[DFT (r2SCAN)] ErAgS2 (space group I41md): energy of formation = -1.56 eV per atom
[rev-vdW-DF2] Sb2STe2 (space group Cm): energy of formation = -0.15 eV per atom
[rVV10] W3S2 (space group I4/mmm): energy of formation = -0.07 eV per atom
[DFT (LDA)] CuInHf2O6 (space group R3) (remark: doubtful: it includes the strain energy of another functional's geometry): energy of formation = -2.80 eV per atom
[DFT (PBEsol)] Cs2Rb2Hg2PAs (space group Pm): energy of formation = -0.24 eV per atom
[vdW-DF-C09] Pd2CdAuZn (space group Cmcm) (remark: doubtful: it includes the strain energy of another functional's geometry): energy of formation = -0.40 eV per atom
[hybrid DFT (HSE06)] In2Zr2Se3S3 (space group Pm): energy of formation = -0.99 eV per atom
[DFT (LDA)] Mn2RuGa3 (space group P4/mmm) (remark: doubtful: it includes the strain energy of another functional's geometry): energy of formation = 0.00 eV per atom
[HSE06+D3(BJ)] C12Cl8N4S2 (space group C2/m) (remark: doubtful: it includes the strain energy of another functional's geometry): energy of formation = 0.27 eV per atom
[DFT (r2SCAN)] Hf5In (space group Cmmm): energy of formation = -0.10 eV per atom
[DFT (LDA)] CuO2 (space group P42/mnm): energy of formation = -0.35 eV per atom
[hybrid DFT (HSE06)] Ti3Ru (space group Fm-3m) (remark: doubtful: it includes the strain energy of another functional's geometry): energy of formation = -0.46 eV per atom
[SevenNet-0 (machine-learned potential)] IrPt8 (space group I4/mmm): energy of formation = 0.03 eV per atom
[r2SCAN+rVV10] C6H2Cl2N2O (space group P212121) (remark: doubtful: it includes the strain energy of another functional's geometry): energy of formation = 0.04 eV per atom
[DFT (r2SCAN)] La2CoIr3B4C2 (space group P42/nnm): energy of formation = -0.59 eV per atom
[rVV10] W2TiTe6 (space group P-6m2): energy of formation = -0.14 eV per atom
[hybrid DFT (HSE06)] TiAgCuAl (space group F-43m): energy of formation = -0.13 eV per atom
[BEEF-vdW] B2Al2AsSb3 (space group Fmm2): energy of formation = 0.23 eV per atom
[AM05] CaHfN2 (space group P4/nmm) (remark: doubtful: it includes the strain energy of another functional's geometry): energy of formation = -1.64 eV per atom
[r2SCAN+D3(BJ)] Nb2W2S7Te (space group P3m1): energy of formation = -0.97 eV per atom
[rev-vdW-DF2] TaRe3S5Te3 (space group P3m1): energy of formation = -0.37 eV per atom
[DFT (LDA)] FePt6Cu (space group P4/mmm): energy of formation = -0.14 eV per atom
[DFT (LDA)] BiAs5Se6Te3 (space group P3m1) (remark: doubtful: it includes the strain energy of another functional's geometry): energy of formation = -0.07 eV per atom
[DFT (PBEsol)] Co5Cu4 (space group I4/mmm): energy of formation = 0.13 eV per atom
[RPA@r2SCAN] Na2O (space group R-3m): energy of formation = -1.35 eV per atom [experimental value: Na2O (Fm-3m): formation enthalpy -99 kcal/mol (298 K)]
[vdW-DF-cx] C2H3AuClN (space group P21/m) (remark: doubtful: it includes the strain energy of another functional's geometry): energy of formation = -0.01 eV per atom
[TM] MnRhCoAl (space group P-43m) (remark: doubtful: it includes the strain energy of another functional's geometry): energy of formation = -0.47 eV per atom
[RPA@r2SCAN] WMoRuCo (space group Pmm2): energy of formation = 0.13 eV per atom
[DFT (r2SCAN)] BaTiS3 (space group P3m1): energy of formation = -1.57 eV per atom
[SevenNet-l3i5 (machine-learned potential)] Cd6Cu (space group R-3): energy of formation = 0.04 eV per atom
[MACE-MPA-0 (machine-learned potential)] Fe2PtNi9 (space group P4/mmm): energy of formation = -0.08 eV per atom
[hybrid DFT (HSE06)] TiMo4Ge3 (space group I4/mmm): energy of formation = -0.01 eV per atom